First-principles data

Crystal, Space group, Theory, Density of states N(E) averaged over approximately E_F ± 0.4 eV [states/eV per atom]
monoclinic AgCa₂Zn₅, No. 11, HISS, 0.371